GGA-PBEsol gives RbTcF6 (space group R-3m) (remark: doubtful: the average over energy may be far from the value at the Fermi level itself, and can even change the other way) a D(E) averaged from about 0.4 eV below to about 0.4 eV above EF of 1.036 states/eV per atom.

rev-vdW-DF2 predicts that Al substituting for Ge (site 7 of 7) in Pt5Ni3Ge7Si (space group Pm) (1 in 21) has a D(E) averaged from about 0.4 eV below to about 0.4 eV above EF of 0.308 states/eV per atom.

r²SCAN predicts that LaPdGeP (space group P4/nmm, tetragonal) has a D(E) averaged from about 0.4 eV below to about 0.4 eV above EF of 0.457 states/eV per atom.

GGA-PBEsol predicts that a neutral Rh vacancy (site 1 of 2) in Rh4PdAl5 (space group P4/mmm) (40-atom cell) has a D(E) averaged from about 0.4 eV below to about 0.4 eV above EF of 0.316 states/eV per atom.

r²SCAN predicts that Cu_Pt in fluorite-type PtSn2 (space group Fm-3m, cubic) (12.5% Cu substitution) has a D(E) averaged from about 0.4 eV below to about 0.4 eV above EF of 0.326 states/eV per atom.

HSE gives In_Si in CaRhSi (space group P4/nmm, tetragonal) (sublattice concentration 1/8) a D(E) averaged from about 0.4 eV below to about 0.4 eV above EF of 0.384 states/eV per atom.

r²SCAN gives Ta_Hf (site 2 of 2) in HfAs (space group R3m, rhombohedral) (sublattice concentration 1/14) a D(E) averaged from about 0.4 eV below to about 0.4 eV above EF of 0.355 states/eV per atom.

SOGGA predicts that V_In⁰ (next to 3 In and 6 Ni) in RhNi5In3Sn3 (space group Pmm2, orthorhombic) (24 atoms/cell) has a D(E) averaged from about 0.4 eV below to about 0.4 eV above EF of 0.545 states/eV per atom.

r²SCAN gives V_Nb⁰ in TaNb2Si2 (space group P4/mbm, tetragonal) (30 atoms/cell) a D(E) averaged from about 0.4 eV below to about 0.4 eV above EF of 0.409 states/eV per atom.

mBEEF predicts that Rh_Co in Nb3Co (space group Pm-3n, cubic) (sublattice concentration 1/8) has a D(E) averaged from about 0.4 eV below to about 0.4 eV above EF of 0.961 states/eV per atom.

GGA-PBEsol gives Co_Ti⁰ (next to 1 Co, 5 Cu and 8 Ti) in Ti4RuCoCu2 (space group P4mm, tetragonal) (32 atoms/cell) a D(E) averaged from about 0.4 eV below to about 0.4 eV above EF of 0.944 states/eV per atom, a spin polarisation near the Fermi level of -7.54 %, a total spin magnetic moment of the cell of 2.961 Bohr magnetons and a highest spin magnetic moment among all atomic sites of 1.233 Bohr magnetons.

PBEsol+D3(BJ) predicts that Sn4Se4S (space group Cm) has a D(E) averaged from about 0.4 eV below to about 0.4 eV above EF of 0.452 states/eV per atom.

optPBE-vdW predicts that Zn13Al2 (space group R-3m, rhombohedral) has a D(E) averaged from about 0.4 eV below to about 0.4 eV above EF of 0.300 states/eV per atom.

r²SCAN predicts that Si substituting for C (site 2 of 2) in Ti8C3N4 (space group C2/m) (1 in 6) has a D(E) averaged from about 0.4 eV below to about 0.4 eV above EF of 0.359 states/eV per atom.

HISS gives Pd_Rh (site 1 of 2) in RhAl2 (space group P-62m, hexagonal) (11.1% Pd substitution) a D(E) averaged from about 0.4 eV below to about 0.4 eV above EF of 0.203 states/eV per atom.

HSE gives a neutral C vacancy in Zr5AlC2 (space group P-6m2) (32-atom cell) a D(E) averaged from about 0.4 eV below to about 0.4 eV above EF of 0.413 states/eV per atom.